DFT results

## NiSi (space group Pnma), free-standing 0.77 nm thick (100) film, 12 atomic layers, both faces Si-terminated and cut 0.87 Å above the next Ni layer, with 5.4 O atoms/nm² adsorbed in an ordered layer on the top face, 300 K, current along [010]
PBEsol on rescaled r2SCAN geometries results
remark: not checked against measurements
ballistic conductance per width (Fermi level shifted by -0.2 eV): 6.88 G₀/nm
ballistic conductance per width (Fermi level shifted by -0.1 eV): 7.31 G₀/nm
ballistic conductance per width (Fermi level shifted by +0.1 eV): 5.94 G₀/nm
ballistic conductance per width (Fermi level shifted by +0.2 eV): 5.86 G₀/nm

## TaP (space group I41md), free-standing 0.57 nm thick (001) film, 4 atomic layers, unlike faces with the top one Ta-terminated, 300 K, current along the less conductive in-plane <100> axis
PBEsol on rescaled r2SCAN geometries results
remark: not checked against measurements; functionals differ widely on its moments
ballistic conductance per width (Fermi level shifted by -0.2 eV): 5.34 G₀/nm
ballistic conductance per width (Fermi level shifted by -0.1 eV): 5.25 G₀/nm
ballistic conductance per width (Fermi level shifted by +0.1 eV): 4.29 G₀/nm
ballistic conductance per width (Fermi level shifted by +0.2 eV): 3.68 G₀/nm

## cubic RuAl (space group Pm-3m, cubic), freestanding (111) thin film (t = 0.78 nm), 9 atomic layers, Al-terminated on both sides, T = 300 K, transport along [10-1]
RPBE on rescaled r2SCAN geometries results
remark: not checked against measurements
ballistic conductance per width (Fermi level shifted by -0.2 eV): 7.13 G₀/nm
ballistic conductance per width (Fermi level shifted by -0.1 eV): 6.24 G₀/nm
ballistic conductance per width (Fermi level shifted by +0.1 eV): 5.21 G₀/nm
ballistic conductance per width (Fermi level shifted by +0.2 eV): 6.07 G₀/nm

## MoSi2 (space group I4/mmm), free-standing 1.17 nm thick (001) film, 9 atomic layers, both faces Si-terminated and cut 1.29 Å above the next Mo layer, with 9.7 Cl atoms/nm² adsorbed in an ordered layer on the top face, 300 K, current along [110]
RPBE on rescaled r2SCAN geometries results
remark: not checked against measurements; the adsorbed atoms are so close that they probably repel and overlap
ballistic conductance per width: 5.58 G₀/nm
ballistic conductance per cross-sectional area: 0.366 ×10¹⁵ S/m²
ratio to the bulk's ballistic conductance per area: 3.16
ratio to the bulk's conductivity (at the same constant relaxation time): 2.25
ratio to the clean film's ballistic conductance (along the same crystal direction): 1.49

## Al3Ti (space group I4/mmm), free-standing 1.93 nm thick (001) film, D022 structure, 9 atomic layers, both faces Al-terminated, 300 K, current along [010]
PBEsol on rescaled r2SCAN geometries results
remark: not checked against measurements
ballistic conductance per width (Fermi level shifted by -0.2 eV): 10.2 G₀/nm
ballistic conductance per width (Fermi level shifted by -0.1 eV): 9.35 G₀/nm
ballistic conductance per width (Fermi level shifted by +0.1 eV): 9.00 G₀/nm
ballistic conductance per width (Fermi level shifted by +0.2 eV): 9.72 G₀/nm

## cubic Co (space group Fm-3m, cubic), freestanding (100) thin film (t = 1.73 nm), 10 ML, T = 300 K, I ∥ [001]
r2SCAN on rescaled PBEsol geometries results
remark: not checked against measurements
ballistic conductance per width (Fermi level shifted by -0.2 eV): 27.6 G₀/nm
ballistic conductance per width (Fermi level shifted by -0.1 eV): 27.2 G₀/nm
ballistic conductance per width (Fermi level shifted by +0.1 eV): 27.8 G₀/nm
ballistic conductance per width (Fermi level shifted by +0.2 eV): 28.7 G₀/nm

## hexagonal TaN (space group P-6m2, hexagonal), freestanding (0001) thin film (t = 0.72 nm), 5 atomic layers, Ta-terminated on both sides, T = 300 K, transport along [1-100]
PBEsol on rescaled r2SCAN geometries results
remark: not checked against measurements; functionals differ widely on its moments
ballistic conductance per width: 8.18 G₀/nm
ballistic conductance per cross-sectional area: 0.883 ×10¹⁵ S/m²
ratio to the bulk's ballistic conductance per area: 19.0
ratio to the bulk's conductivity (at the same constant relaxation time): 18.0

## cubic Ir (space group Fm-3m, cubic), freestanding (100) thin film (t = 0.77 nm), 4 atomic layers thick, top surface covered by an ordered nitrogen overlayer at 6.7 atoms nm⁻², T = 300 K, current ∥ [001]
PBEsol on rescaled r2SCAN geometries results
remark: not checked against measurements
ballistic conductance per width: 12.7 G₀/nm
ballistic conductance per cross-sectional area: 1.29 ×10¹⁵ S/m²
ratio to the bulk's ballistic conductance per area: 0.625
ratio to the bulk's conductivity (at the same constant relaxation time): 0.392
ratio to the clean film's ballistic conductance (along the same crystal direction): 0.574

## Ag (space group Fm-3m), free-standing 1.74 nm thick (110) film, 12 atomic layers, 300 K, current along [001]
PBEsol on rescaled r2SCAN geometries results
remark: not checked against measurements
ballistic conductance per width (Fermi level shifted by -0.2 eV): 16.9 G₀/nm
ballistic conductance per width (Fermi level shifted by -0.1 eV): 17.1 G₀/nm
ballistic conductance per width (Fermi level shifted by +0.1 eV): 17.3 G₀/nm
ballistic conductance per width (Fermi level shifted by +0.2 eV): 17.2 G₀/nm

## Al3Sc (space group Pm-3m), free-standing 0.72 nm thick (110) film, 5 atomic layers, both faces Al-terminated, with 4.2 Cl atoms/nm² adsorbed in an ordered layer on the top face, 300 K, current along [1-10]
RPBE on rescaled r2SCAN geometries results
remark: not checked against measurements
ballistic conductance per width: 4.60 G₀/nm
ballistic conductance per cross-sectional area: 0.488 ×10¹⁵ S/m²
ratio to the bulk's ballistic conductance per area: 0.868
ratio to the bulk's conductivity (at the same constant relaxation time): 0.584
ratio to the clean film's ballistic conductance (along the same crystal direction): 0.742

## cubic CoSi (space group P213, cubic), freestanding (100) thin film (t = 1.75 nm), 32-atomic-layer slab, Co/Si termination on both sides, each cleaved 0.87 Å above the next Co/Si layer, in-plane current along the less conductive <100> direction at 300 K
PBEsol on rescaled r2SCAN geometries results
remark: not checked against measurements; functionals differ widely on its moments
ballistic conductance per width: 4.47 G₀/nm
ballistic conductance per cross-sectional area: 0.197 ×10¹⁵ S/m²
ratio to the bulk's ballistic conductance per area: 2.61
ratio to the bulk's conductivity (at the same constant relaxation time): 2.17

## Ru2Si (space group Pnma), free-standing 0.4 nm thick (010) film, 2 atomic layers, 300 K, current along [001]
r²SCAN results
remark: not checked against measurements; very sensitive to the Fermi level
ballistic conductance per width: 1.28 G₀/nm
ballistic conductance per cross-sectional area: 0.247 ×10¹⁵ S/m²
ratio to the bulk's ballistic conductance per area: 0.457
ratio to the bulk's conductivity (at the same constant relaxation time): 0.400

## Mo (space group Im-3m), free-standing 1.12 nm thick (110) film, 5 atomic layers, with 7.1 Cl atoms/nm² adsorbed in an ordered layer on the top face, 300 K, current along [1-1-1]
RPBE on rescaled r2SCAN geometries results
remark: not checked against measurements; the adsorbed atoms are so close that they probably repel and overlap
ballistic conductance per width (Fermi level shifted by -0.2 eV): 15.6 G₀/nm
ballistic conductance per width (Fermi level shifted by -0.1 eV): 15.0 G₀/nm
ballistic conductance per width (Fermi level shifted by +0.1 eV): 15.7 G₀/nm
ballistic conductance per width (Fermi level shifted by +0.2 eV): 17.9 G₀/nm

## cubic Al (space group Fm-3m, cubic), freestanding (111) thin film (t = 1.15 nm), 5 ML, T = 300 K, I ∥ [1-21]
PBEsol on rescaled r2SCAN geometries results
remark: not checked against measurements
ballistic conductance per width: 21.2 G₀/nm
ballistic conductance per cross-sectional area: 1.41 ×10¹⁵ S/m²
ratio to the bulk's ballistic conductance per area: 0.943
ratio to the bulk's conductivity (at the same constant relaxation time): 0.792

## cubic NiAl (space group Pm-3m, cubic), freestanding (111) thin film (t = 3.06 nm), 37 atomic layers, Al-terminated on both sides, T = 300 K, transport along [1-21]
r²SCAN results
remark: not checked against measurements
ballistic conductance per width (Fermi level shifted by -0.2 eV): 28.2 G₀/nm
ballistic conductance per width (Fermi level shifted by -0.1 eV): 26.5 G₀/nm
ballistic conductance per width (Fermi level shifted by +0.1 eV): 28.0 G₀/nm
ballistic conductance per width (Fermi level shifted by +0.2 eV): 26.8 G₀/nm

## tetragonal CuAl2 (space group I4/mcm, tetragonal), freestanding (110) thin film (t = 0.57 nm), atomic layers: 5, termination: Al on both faces, as-cut spacing to next Al layer: 1.35 Å, adsorbate: ordered F on top face, coverage: 4.9 atoms/nm², temperature: 300 K, transport direction: [001]
r²SCAN results
remark: not checked against measurements
ballistic conductance per width (Fermi level shifted by -0.2 eV): 3.37 G₀/nm
ballistic conductance per width (Fermi level shifted by -0.1 eV): 4.05 G₀/nm
ballistic conductance per width (Fermi level shifted by +0.1 eV): 4.36 G₀/nm
ballistic conductance per width (Fermi level shifted by +0.2 eV): 3.62 G₀/nm

## cubic RhAl (space group Pm-3m, cubic), freestanding (110) thin film (t = 4 nm), 19 ML, T = 300 K, I ∥ [1-10]
PBEsol on rescaled r2SCAN geometries results
remark: not checked against measurements
ballistic conductance per width: 18.9 G₀/nm
ballistic conductance per cross-sectional area: 0.368 ×10¹⁵ S/m²
ratio to the bulk's ballistic conductance per area: 0.869
ratio to the bulk's conductivity (at the same constant relaxation time): 0.739

## cubic Rh (space group Fm-3m, cubic), freestanding (100) thin film (t = 3.04 nm), 16 ML, T = 300 K, I ∥ [011]
PBEsol + non-self-consistent spin-orbit coupling on rescaled r2SCAN geometries results
remark: not checked against measurements
ballistic conductance per width: 67.7 G₀/nm
ballistic conductance per cross-sectional area: 1.73 ×10¹⁵ S/m²
ratio to the bulk's ballistic conductance per area: 0.759
ratio to the bulk's conductivity (at the same constant relaxation time): 0.597

## CoSi2 (space group Fm-3m), free-standing 1.84 nm thick (111) film, 18 atomic layers, both faces Si-terminated and cut 0.77 Å above the next Co layer, with 8.2 O atoms/nm² adsorbed in an ordered layer on the top face, 300 K, current along [10-1]
RPBE on rescaled r2SCAN geometries results
remark: not checked against measurements
ballistic conductance per width: 16.6 G₀/nm
ballistic conductance per cross-sectional area: 0.691 ×10¹⁵ S/m²
ratio to the bulk's ballistic conductance per area: 0.882
ratio to the bulk's conductivity (at the same constant relaxation time): 0.620
ratio to the clean film's ballistic conductance (along the same crystal direction): 0.868

## hexagonal MoP (space group P-6m2, hexagonal), freestanding (0001) thin film (t = 1.75 nm), 11 atomic layers, P-terminated on both sides, T = 300 K, transport along [1-100]
PBEsol on rescaled r2SCAN geometries results
remark: not checked against measurements
ballistic conductance per width (Fermi level shifted by -0.2 eV): 9.06 G₀/nm
ballistic conductance per width (Fermi level shifted by -0.1 eV): 9.72 G₀/nm
ballistic conductance per width (Fermi level shifted by +0.1 eV): 14.0 G₀/nm
ballistic conductance per width (Fermi level shifted by +0.2 eV): 12.8 G₀/nm

## NiSi2 (space group Fm-3m), free-standing 2.87 nm thick (100) film, 21 atomic layers, both faces Si-terminated, 300 K, current along [001]
RPBE on rescaled r2SCAN geometries results
remark: not checked against measurements
ballistic conductance per width: 21.7 G₀/nm
ballistic conductance per cross-sectional area: 0.576 ×10¹⁵ S/m²
ratio to the bulk's ballistic conductance per area: 1.01
ratio to the bulk's conductivity (at the same constant relaxation time): 0.953

## cubic Pt (space group Fm-3m, cubic), freestanding (110) thin film (t = 3.05 nm), 22 ML, T = 300 K, I ∥ [1-10]
PBEsol + non-self-consistent spin-orbit coupling results
remark: not checked against measurements
ballistic conductance per width: 55.6 G₀/nm
ballistic conductance per cross-sectional area: 1.41 ×10¹⁵ S/m²
ratio to the bulk's ballistic conductance per area: 0.803
ratio to the bulk's conductivity (at the same constant relaxation time): 0.627

## PtAl (space group P213), free-standing 2.19 nm thick (100) film, 18 atomic layers, both faces Al/Pt-terminated and cut 0.92 Å above the next Al/Pt layer, 300 K, current along the less conductive in-plane <100> axis
RPBE on rescaled r2SCAN geometries results
remark: not checked against measurements
ballistic conductance per width (Fermi level shifted by -0.2 eV): 8.33 G₀/nm
ballistic conductance per width (Fermi level shifted by -0.1 eV): 7.25 G₀/nm
ballistic conductance per width (Fermi level shifted by +0.1 eV): 5.45 G₀/nm
ballistic conductance per width (Fermi level shifted by +0.2 eV): 6.68 G₀/nm

## cubic CoAl (space group Pm-3m, cubic), freestanding (110) thin film (t = 1.2 nm), 6 ML, T = 300 K, I ∥ [001]
RPBE on rescaled PBEsol geometries results
remark: not checked against measurements
ballistic conductance per width (Fermi level shifted by -0.2 eV): 11.4 G₀/nm
ballistic conductance per width (Fermi level shifted by -0.1 eV): 11.4 G₀/nm
ballistic conductance per width (Fermi level shifted by +0.1 eV): 9.75 G₀/nm
ballistic conductance per width (Fermi level shifted by +0.2 eV): 9.22 G₀/nm

## tetragonal NbAs (space group I41md, tetragonal), freestanding (112) thin film (t = 0.45 nm), 4-atomic-layer slab, asymmetrically terminated, topmost layer Nb, 300 K, J ∥ [1-10]
r²SCAN results
remark: not checked against measurements
ballistic conductance per width (Fermi level shifted by -0.2 eV): 2.35 G₀/nm
ballistic conductance per width (Fermi level shifted by -0.1 eV): 0.514 G₀/nm
ballistic conductance per width (Fermi level shifted by +0.1 eV): 0.316 G₀/nm
ballistic conductance per width (Fermi level shifted by +0.2 eV): 1.30 G₀/nm

## orthorhombic TiSi2 (space group Fddd, orthorhombic), freestanding (001) thin film (t = 1.07 nm), a < b < c setting, 5 atomic layers thick, ordered F adlayer on the top surface at 5.1 atoms/nm², T = 300 K, transport along [100]
PBEsol on rescaled r2SCAN geometries results
remark: not checked against measurements
ballistic conductance per width: 5.29 G₀/nm
ballistic conductance per cross-sectional area: 0.386 ×10¹⁵ S/m²
ratio to the bulk's ballistic conductance per area: 0.575
ratio to the bulk's conductivity (at the same constant relaxation time): 0.382

## cubic W (space group Im-3m, cubic), freestanding (110) thin film (t = 0.67 nm), 3 atomic layers thick, top surface covered by an ordered oxygen overlayer at 7 atoms nm⁻², T = 300 K, current ∥ [001]
r²SCAN results
remark: not checked against measurements
ballistic conductance per width (Fermi level shifted by -0.2 eV): 7.91 G₀/nm
ballistic conductance per width (Fermi level shifted by -0.1 eV): 7.54 G₀/nm
ballistic conductance per width (Fermi level shifted by +0.1 eV): 8.10 G₀/nm
ballistic conductance per width (Fermi level shifted by +0.2 eV): 8.14 G₀/nm

## orthorhombic TiSi (space group Pnma, orthorhombic), freestanding (001) thin film (t = 0.5 nm), film of 8 atomic layers at 300 K, two Si/Ti surface layers, each 1.13 Å from the adjacent Si/Ti layer as cleaved, current flow parallel to [100]
PBEsol on rescaled r2SCAN geometries results
remark: not checked against measurements
ballistic conductance per width: 2.66 G₀/nm
ballistic conductance per cross-sectional area: 0.414 ×10¹⁵ S/m²
ratio to the bulk's ballistic conductance per area: 1.63
ratio to the bulk's conductivity (at the same constant relaxation time): 1.33

## Nb (space group Im-3m), free-standing 1.41 nm thick (110) film, 6 atomic layers, 300 K, current along [1-1-1]
PBEsol on rescaled r2SCAN geometries results
remark: not checked against measurements
ballistic conductance per width (Fermi level shifted by -0.2 eV): 28.5 G₀/nm
ballistic conductance per width (Fermi level shifted by -0.1 eV): 26.7 G₀/nm
ballistic conductance per width (Fermi level shifted by +0.1 eV): 24.2 G₀/nm
ballistic conductance per width (Fermi level shifted by +0.2 eV): 23.4 G₀/nm

## cubic Cu (space group Fm-3m, cubic), freestanding (110) thin film (t = 0.76 nm), 6 atomic layers thick, top surface covered by an ordered oxygen overlayer at 5.5 atoms nm⁻², T = 300 K, current ∥ [001]
RPBE on rescaled r2SCAN geometries results
remark: not checked against measurements
ballistic conductance per width (Fermi level shifted by -0.2 eV): 4.85 G₀/nm
ballistic conductance per width (Fermi level shifted by -0.1 eV): 5.74 G₀/nm
ballistic conductance per width (Fermi level shifted by +0.1 eV): 5.46 G₀/nm
ballistic conductance per width (Fermi level shifted by +0.2 eV): 5.41 G₀/nm

## cubic Au (space group Fm-3m, cubic), freestanding (111) thin film (t = 1.91 nm), 8 ML, T = 300 K, I ∥ [10-1]
r²SCAN results
remark: not checked against measurements
ballistic conductance per width: 22.1 G₀/nm
ballistic conductance per cross-sectional area: 0.898 ×10¹⁵ S/m²
ratio to the bulk's ballistic conductance per area: 0.995
ratio to the bulk's conductivity (at the same constant relaxation time): 0.964

## IrAl (space group Pm-3m), free-standing 1.05 nm thick (100) film, 7 atomic layers, both faces Al-terminated, 300 K, current along [010]
RPBE on rescaled r2SCAN geometries results
remark: not checked against measurements
ballistic conductance per width (Fermi level shifted by -0.2 eV): 6.30 G₀/nm
ballistic conductance per width (Fermi level shifted by -0.1 eV): 6.75 G₀/nm
ballistic conductance per width (Fermi level shifted by +0.1 eV): 8.69 G₀/nm
ballistic conductance per width (Fermi level shifted by +0.2 eV): 9.97 G₀/nm